Crystal & Symmetry & System & Method & Remark & Result \\
\hline
tetragonal MgMnP (magnesium manganese phosphide) & P4/nmm & (100) face, film thickness 7.4 Å & DFT (LDA) & - & mean density of states in a window of roughly ±0.2 eV centred on E$_{F}$ 0.792 states/eV per atom; spin polarisation in the vicinity of the Fermi level -9.85 %; maximum local spin moment 2.667 μ_B \\
Y2SbTe & P4/mmm & - & DFT-PBEsol & - & mean density of states in a window of roughly ±0.2 eV centred on E$_{F}$ 0.370 states/eV per atom; average band velocity magnitude at E$_{F}$ 7.232 10⁵ m/s; polycrystalline shear modulus in the Voigt-Reuss-Hill approximation 37.62 GPa; VRH Young's modulus 95.32 GPa; C$_{11}$ 114.7 GPa; C$_{12}$ 72.12 GPa \\
tetragonal MgNiSi (magnesium nickel silicide) & P4/nmm & (100) face, film thickness 5.8 Å & WC & doubtful & mean density of states in a window of roughly ±0.2 eV centred on E$_{F}$ 0.595 states/eV per atom \\
ScZr$_{8}$ intermetallic & - & (10$\bar{1}$0) slab, approximately 7 Å in thickness, {11-20}-oriented with respect to the parent hexagonal axes & WC & - & mean density of states in a window of roughly ±0.2 eV centred on E$_{F}$ 1.677 states/eV per atom \\